{"formula": "clean m-HfO₂(001)", "case": "C atom (bonded to 3 H and O) of intact adsorbed MeOH, adsorbate coverage of 0.95 per nm²", "xc": "r²SCAN on r²SCAN+rVV10 geometries", "remark": "the surface is metastable, as it has a lower form; at best metastable, as a reacted form is lower", "initial-state Bader charge of C (no core hole) [e]": 0.44, "atoms-in-molecules (AIM) charge on C with the core vacancy present and its charge counted [e]": -0.61, "number of electrons gained by the adsorbate on core-hole formation from Bader analysis, which overestimates the charge transfer": 0.17}
{"formula": "hydroxylated α-cristobalite SiO₂(101) (single silanols, 4.9 OH/nm²)", "case": "C atom (in CH3Cl3MoO; bonded to 3 H and O) of the adsorbed product of the step O-MoCl4* + MeOH → O-MoCl3(OMe)* + HCl (earlier: MoCl5 binds at O-H and loses Cl as HCl), adsorbate coverage of 0.61 per nm²", "xc": "r²SCAN on r²SCAN+rVV10 geometries", "remark": "the product may have lower forms", "initial-state Bader charge of C (no core hole) [e]": 0.45, "atoms-in-molecules (AIM) charge on C with the core vacancy present and its charge counted [e]": -0.55, "number of electrons gained by the adsorbate on core-hole formation from Bader analysis, which overestimates the charge transfer": 0.16}
{"formula": "bare Ru(0001)", "case": "C atom (bonded to 2 H, C and I) of intact adsorbed EtI, coverage 0.99 per nm²", "xc": "r²SCAN on r²SCAN+rVV10 geometries", "remark": "at best metastable, as a reacted form is lower", "initial-state Bader charge of C (no core hole) [e]": -0.16, "atoms-in-molecules (AIM) charge on C with the core vacancy present and its charge counted [e]": -1.11, "number of electrons gained by the adsorbate on core-hole formation from Bader analysis, which overestimates the charge transfer": 0.90}
{"formula": "clean Mo(110)", "case": "C atom (bonded to 3 C and Ru; one of 2 alike) of intact adsorbed tricarbonyl(2,3-dimethylbutadiene)ruthenium, adsorbate coverage of 0.89 per nm²", "xc": "r²SCAN on r²SCAN+rVV10 geometries", "remark": "at best metastable, as a reacted form is lower", "initial-state Bader charge of C (no core hole) [e]": -0.14}
{"formula": "bare α-Al2O3(0001)", "case": "C atom (in C2H3O2; bonded to 2 O and C) of reacted acetic acid (split into C2H3O2 (on Al) and H (on O)), coverage 0.73 per nm²", "xc": "r²SCAN on r²SCAN+rVV10 geometries", "remark": "other products may be lower; less sure, as electrons probably drifted into a level that the hole pulls down", "atoms-in-molecules (AIM) charge on C with the core vacancy present and its charge counted [e]": 0.48, "number of electrons gained by the adsorbate on core-hole formation from Bader analysis, which overestimates the charge transfer": 0.24}